Formula	Space group	System	Method	Remark	Result
sinoite (disilicon dinitride oxide)	-	Si-site Ti, overall spin moment 0 μB when the defect charge is 0, 1 μB when it is -1	HSE06 hybrid DFT	such barriers missed their lab check, and real ones can be far lower	classical electron trapping barrier from configuration-coordinate potential energy curves, defect charge 0 before capture 0.52 eV; ΔE_b for e⁻ capture (Marcus), initial charge state 0 0.46 eV
hafnia (HfO₂)	Pca2₁	Hf-site Mg, overall spin moment 0 μB when the defect charge is 0, 1 μB when it is -1	r2SCAN meta-GGA	one charge is never the lowest (negative U); one vibration describes it poorly; such barriers missed their lab check, and real ones can be far lower	classical barrier to hole trapping by the defect in charge state -1, from configuration-coordinate curves 0.55 eV
zinc-blende GaAs	F-43m	O on As's site, net spin 1 μB at charge 0 and 0 μB at charge -1	DD-r2SCAN	one charge is never the lowest (negative U); one vibration describes it poorly; the carrier changes its orbital on the way; such barriers missed their lab check, and real ones can be far lower	classical electron trapping barrier from configuration-coordinate potential energy curves, defect charge 0 before capture 0.05 eV
cubic indium(III) oxide	-	complex formed by O-site N and an O vacancy defect, total magnetic moment 1 μB for q = +2 and 0 μB for q = +1, metastable configuration at q = +2	HSE06 hybrid DFT	one charge is never the lowest (negative U); such barriers missed their lab check, and real ones can be far lower	classical electron trapping barrier from configuration-coordinate potential energy curves, defect charge +2 before capture 0.08 eV; ΔE_b for e⁻ capture (Marcus), initial charge state +2 0.15 eV
h-boron nitride	P6₃/mmc	N antisite on the B site, overall spin moment 0 μB when the defect charge is 0, 1 μB when it is -1	HISS	a lower electronic state was found; the same atoms are lower as another defect; one vibration describes it poorly; such barriers missed their lab check, and real ones can be far lower	classical electron trapping barrier from configuration-coordinate potential energy curves, defect charge 0 before capture 0.65 eV
α-quartz silica	-	complex formed by O-site N and a H interstitial defect, overall spin moment 1 μB when the defect charge is +1, 0 μB when it is 0	HSE06 hybrid DFT	such barriers missed their lab check, and real ones can be far lower	classical barrier to hole trapping by the defect in charge state 0, from configuration-coordinate curves 0.00 eV; Marcus barrier height for hole trapping at the defect with charge 0 0.00 eV
wurtzite gallium nitride	-	complex formed by Ga-site Mn and a N vacancy defect, overall spin moment 3 μB when the defect charge is +2, 4 μB when it is +1	r2SCAN meta-GGA	the carrier changes its orbital on the way; from an extrapolated curve; such barriers missed their lab check, and real ones can be far lower	classical electron trapping barrier from configuration-coordinate potential energy curves, defect charge +2 before capture 0.56 eV
wurtzite zinc oxide	P6₃mc	complex formed by Zn-site Cu and a H interstitial defect, overall spin moment 1 μB when the defect charge is +1, 0 μB when it is 0	HSE06 hybrid DFT	such barriers missed their lab check, and real ones can be far lower	classical electron trapping barrier from configuration-coordinate potential energy curves, defect charge +1 before capture 0.00 eV; ΔE_b for e⁻ capture (Marcus), initial charge state +1 0.00 eV; classical barrier to hole trapping by the defect in charge state 0, from configuration-coordinate curves 0.15 eV; Marcus barrier height for hole trapping at the defect with charge 0 0.17 eV
α-Al2O3	R-3c	Ta on Al's site, net spin 3 μB at charge -1 and 2 μB at charge -2	r2SCAN meta-GGA	one vibration describes it poorly; such barriers missed their lab check, and real ones can be far lower	classical electron trapping barrier from configuration-coordinate potential energy curves, defect charge -1 before capture 1.08 eV
diamond cubic silicon	-	complex formed by substitutional Te and an O interstitial defect, overall spin moment 1 μB when the defect charge is +1, 0 μB when it is 0	r2SCAN meta-GGA	depends on the cell's size; from an extrapolated curve; such barriers missed their lab check, and real ones can be far lower	classical electron trapping barrier from configuration-coordinate potential energy curves, defect charge +1 before capture 0.21 eV
beta-gallium(III) oxide	C2/m	complex formed by O-site S and an O vacancy defect, at O sites with 3 Ga neighbors (average 1.91 Å) and 3 Ga neighbors (average 1.87 Å), spin moment 1 μB in the +1 charge state and 0 μB in the 0 charge state, with the +1 charge state in a metastable structure	DD-r2SCAN	one charge is never the lowest (negative U); the host also self-traps holes; from an extrapolated curve; such barriers missed their lab check, and real ones can be far lower	classical barrier to hole trapping by the defect in charge state 0, from configuration-coordinate curves 0.88 eV
β-silicon nitride	-	complex formed by N-site O and a N vacancy defect, at N sites with 3 Si neighbors (average 1.73 Å) and 3 Si neighbors (average 1.74 Å), spin moment 0 μB in the 0 charge state and 1 μB in the -1 charge state, with the 0 charge state in a metastable structure	HSE06 hybrid DFT	from an extrapolated curve; such barriers missed their lab check, and real ones can be far lower	classical electron trapping barrier from configuration-coordinate potential energy curves, defect charge 0 before capture 0.44 eV
tetragonal STO	-	Ti-site Pt, overall spin moment 1 μB when the defect charge is +1, 0 μB when it is 0	r2SCAN meta-GGA	depends on the cell's size; may include a distortion of the host itself; such barriers missed their lab check, and real ones can be far lower	classical electron trapping barrier from configuration-coordinate potential energy curves, defect charge +1 before capture 0.69 eV
monoclinic zirconium dioxide	-	native Zr interstitial, overall spin moment 0 μB when the defect charge is +2, 1 μB when it is +1	DD-r2SCAN	a lower electronic state was found; such barriers missed their lab check, and real ones can be far lower	classical electron trapping barrier from configuration-coordinate potential energy curves, defect charge +2 before capture 0.29 eV; ΔE_b for e⁻ capture (Marcus), initial charge state +2 0.25 eV
wurtzite AlN	P63mc	Sb on N's site, net spin 0 μB at charge +6 and 1 μB at charge +5	HSE06 hybrid DFT	one charge is never the lowest (negative U); an unsure charge correction; such barriers missed their lab check, and real ones can be far lower	classical barrier to hole trapping by the defect in charge state +5, from configuration-coordinate curves 0.01 eV; Marcus barrier height for hole trapping at the defect with charge +5 0.02 eV
4H-SiC	P63mc	Mg on Si's site next to P on C's site, on the quasi-cubic site of C and the quasi-cubic site of Si, net spin 1 μB at charge 0 and 0 μB at charge -1	HISS	such barriers missed their lab check, and real ones can be far lower	classical electron trapping barrier from configuration-coordinate potential energy curves, defect charge 0 before capture 2.15 eV; ΔE_b for e⁻ capture (Marcus), initial charge state 0 2.23 eV; Marcus barrier height for hole trapping at the defect with charge -1 0.22 eV
ordered Hf₀.₅Zr₀.₅O₂	Pc	complex formed by O-site C and a H interstitial defect, at an O site coordinated by 2 Hf and 2 Zr (mean distance 2.19 Å), magnetic moment 1 μB in charge state -2 and 0 μB in charge state -3, metastable configuration in charge state -2	DD-r2SCAN	one charge is never the lowest (negative U); such barriers missed their lab check, and real ones can be far lower	classical electron trapping barrier from configuration-coordinate potential energy curves, defect charge -2 before capture 0.94 eV; ΔE_b for e⁻ capture (Marcus), initial charge state -2 0.94 eV
zinc-blende gallium phosphide	-	native P interstitial, total magnetic moment 0 μB for q = +1 and 1 μB for q = 0, metastable configuration at q = +1	DD-r2SCAN	such barriers missed their lab check, and real ones can be far lower	classical barrier to hole trapping by the defect in charge state 0, from configuration-coordinate curves 0.05 eV; Marcus barrier height for hole trapping at the defect with charge 0 0.03 eV
rutile tin dioxide	-	Sn vacancy defect, overall spin moment 2 μB when the defect charge is -2, 1 μB when it is -3	r2SCAN meta-GGA	one charge is never the lowest (negative U); the carrier moves to other atoms on the way, and a lower barrier may exist; such barriers missed their lab check, and real ones can be far lower	classical barrier to hole trapping by the defect in charge state -3, from configuration-coordinate curves 0.60 eV; Marcus barrier height for hole trapping at the defect with charge -3 0.20 eV
rock-salt magnesium oxide	-	Mg-site Os, overall spin moment 2 μB when the defect charge is +2, 1 μB when it is +1	HISS	the carrier changes its orbital on the way; from an extrapolated curve; such barriers missed their lab check, and real ones can be far lower	classical barrier to hole trapping by the defect in charge state +1, from configuration-coordinate curves 0.64 eV
cubic zinc selenide	-	Zn-site Cu, overall spin moment 1 μB when the defect charge is 0, 0 μB when it is -1	r2SCAN meta-GGA	from an extrapolated curve; such barriers missed their lab check, and real ones can be far lower	classical barrier to hole trapping by the defect in charge state -1, from configuration-coordinate curves 0.29 eV
cubic Y2O3	Ia-3	vacancy of Y, on the Y site with 6 O neighbours at a mean 2.28 Å, net spin 1 μB at charge 0 and 0 μB at charge -1	DD-r2SCAN	one charge is never the lowest (negative U); such barriers missed their lab check, and real ones can be far lower	classical electron trapping barrier from configuration-coordinate potential energy curves, defect charge 0 before capture 1.03 eV; ΔE_b for e⁻ capture (Marcus), initial charge state 0 0.91 eV
rutile germania	-	Ge-site Mo, overall spin moment 2 μB when the defect charge is 0, 3 μB when it is -1	HSE06 hybrid DFT	such barriers missed their lab check, and real ones can be far lower	classical electron trapping barrier from configuration-coordinate potential energy curves, defect charge 0 before capture 0.18 eV; ΔE_b for e⁻ capture (Marcus), initial charge state 0 0.18 eV; classical barrier to hole trapping by the defect in charge state -1, from configuration-coordinate curves 2.42 eV; Marcus barrier height for hole trapping at the defect with charge -1 2.31 eV
zinc-blende Si₀.₅Ge₀.₅	F4̄3m	complex formed by Si-site Ga and a Ge vacancy defect, ordered-alloy cell, N↑ − N↓ equivalent to 1 μB with defect charge 0 and 2 μB with defect charge -1	HISS	the same atoms are lower as another defect; the spin is unsure; the carrier changes its orbital on the way; from an extrapolated curve; such barriers missed their lab check, and real ones can be far lower	classical electron trapping barrier from configuration-coordinate potential energy curves, defect charge 0 before capture 0.41 eV; classical barrier to hole trapping by the defect in charge state -1, from configuration-coordinate curves 0.29 eV
IGZO (InGaZnO₄)	P2/m	complex formed by In-site Hf and a Ga vacancy defect, cation-ordered structure, In site coordinated by 6 O, average distance 2.19 Å, total magnetic moment 2 μB for q = 0 and 1 μB for q = -1	HISS	one charge is never the lowest (negative U); from an extrapolated curve; such barriers missed their lab check, and real ones can be far lower	classical barrier to hole trapping by the defect in charge state -1, from configuration-coordinate curves 0.08 eV